Compound  Space group  Case  Method  Remark  Result
cubic IrAl  Pm3̄m  La_Al  r²SCAN  not checked against measurements; the ideal crystal is unstable in this method  solution energy (against bulk La and bulk Al) 4.66 eV
wurtzite ZnO  P63mc  Mn on Zn's site, charge 0, spin 5/2, about C3v symmetry, nucleus: O with 4 Zn at 1.97 to 1.98 Å, 4.97 Å from the atom with the most spin, mean of 9 alike  PBEsol on HSE06 geometries  -  isotropic ¹⁷O hyperfine coupling a -1.09 MHz; axial ¹⁷O hyperfine coupling b (A∥ = a + 2b) -0.11 MHz; quadrupole coupling eQVzz/h of ¹⁷O -0.10 MHz; net spin on the atom (in its Voronoi cell) 0.003 electrons
β-Ga₂O₃  C2/m  F_O–Li_Ga pair, charge 0, spin 1/2, on the Ga site with 4 O at a mean 1.84 Å and the O site with 3 Ga at a mean 1.91 Å, about C1 symmetry, nucleus: F with 1 Li at 1.93 Å and 2 Ga at 2.02 to 2.03 Å, part of the defect, 3.01 Å from the atom with the most spin  PBEsol on HSE06 geometries  in a test radical the isotropic part was over 25% off the all-electron value  isotropic ¹⁹F hyperfine coupling a -2.59 MHz; axial ¹⁹F hyperfine coupling b (A∥ = a + 2b) 3.98 MHz
amorphous In-Ga-Zn-O (In:Ga:Zn = 1:4:1)  -  metal with the most spin at an O vacancy (charge +1)  HSE06 on r2SCAN geometries  not checked against measurements; a learned potential made the glass; this method's Ga and In couplings were 30 to 70% too small in two measured radicals; the isotropic part lacks core polarization; such forms are almost never the stable ones; some sites may ionize in a larger cell  isotropic ⁶⁹Ga hyperfine coupling (mean over 26 sites where that is Ga) 1996 MHz; isotropic ⁶⁹Ga hyperfine coupling (lowest of 26 sites where that is Ga) 923 MHz; isotropic ⁶⁹Ga hyperfine coupling (highest of 26 sites where that is Ga) 3511 MHz; scatter (1σ) of the isotropic ⁶⁹Ga hyperfine coupling (over 26 sites where that is Ga) 743 MHz; isotropic ⁶⁹Ga hyperfine coupling (mean over the 7 sites where it's bonded to 4 O) 2380 MHz
tetragonal InAlP₂  P4̄m2  C_Al  DD-RSH-CAM  a charge may not be stable; this method missed its lab check on levels  zero phonon line (hole capture at charge 0) 1.42 eV; relaxation energy (hole capture at charge 0) 0.81 eV; mean phonon energy (hole capture at charge 0) 15 meV; lower bound on the Huang Rhys factor (hole capture at charge 0) 53.9; classical barrier to nonradiative capture (hole capture at charge 0) 0.11 eV; emission peak if radiative (hole capture at charge 0) 0.61 eV
wurtzite GaN  P6₃mc  As_N–Hᵢ pair, q = 0, S = 1/2, approximate Cs symmetry  DD-PBE0 on HSE06 geometries  this charge is never the stable one  net spin on all the As atoms 0.01 electrons; net spin on all the Ga atoms 0.33 electrons; net spin on all the H atoms 0.23 electrons; net spin on all the N atoms 0.43 electrons
a Si dangling bond (backed by three O) with added SH near the interface of nitrided SiO2 on Si(001)  -  5.9 Å into the amorphous SiO2 from interface 1  HSE06  one site in one model; the site was built around H, so may be tight; a lower structure may be missing; not checked against measurements  binding energy (positive if bound) relative to a free SH radical (charge 0 before and after) 2.30 eV; binding energy (positive if bound) relative to a free SH radical (Fermi level at the VBM of Si) 2.12 eV; binding energy (positive if bound) relative to a free SH radical (Fermi level at mid-gap of Si) 2.30 eV; binding energy (positive if bound) relative to a free SH radical (Fermi level at the CBM of Si) 2.30 eV
RhH(CO)4 adsorbed on Rh(111) precovered with 9.9 H per nm²  -  1.01 nm² cell  rev-vdW-DF2  this method missed its lab check on clean surfaces; an adsorbed state may be short-lived; it may split as it lands  adsorption energy (negative if bound) -3.42 eV
pristine (1̄11) facet of m-ZrO₂  -  C atom (bonded to 2 O, and to O and Zr of the surface) of intact adsorbed CO2, adsorbate coverage of 0.75 per nm²  r2SCAN on r2SCAN+rVV10 geometries  -  Bader charge of C (ground state) 2.30 e
polar orthorhombic HfO₂  Pca2₁  F_O–Hᵢ pair, charge -1, spin 1/2, on the O site with 3 Hf at a mean 2.10 Å, about C1 symmetry, nucleus: H with 3 Hf at 1.98 to 2.19 Å, 1 F at 2.09 Å and 1 O at 2.22 Å, part of the defect, 1.98 Å from the atom with the most spin  PBEsol on HSE06 geometries  this charge is never the stable one; the electron may be partly the host's own  isotropic ¹H hyperfine coupling a -15.2 MHz; axial ¹H hyperfine coupling b (A∥ = a + 2b) 5.18 MHz; net spin on the atom (in its Voronoi cell) 0.075 electrons
HfZrO₄  Pc  Mg_Hf–Ta_Hf pair, polar orthorhombic phase, Hf and Zr in alternate (001) planes, charge 0, spin 1/2, about C1 symmetry, nucleus: Zr with 7 O at 2.02 to 2.28 Å, 2.28 Å from the atom with the most spin  r2SCAN on HSE06 geometries  -  quadrupole coupling eQVzz/h of ⁹¹Zr -33.3 MHz; net spin on the atom (in its Voronoi cell) -0.011 electrons
N diffusion into the Al/Rh-terminated RhAl(110) surface  -  most weakly bound atom of a 5.3 atoms/nm² N adlayer (4 per cell), the rest remaining adsorbed, from its most stable subsurface site within 2.15 Å of the surface to its most stable site at a depth of 2.15–4.3 Å  RPBE on rescaled rev-vdW-DF2 geometries  not checked against measurements; not the effective barrier, as the route passes a lower minimum that would trap the atom  energy of the saddle point relative to the starting site (without zero-point energy) 1.66 eV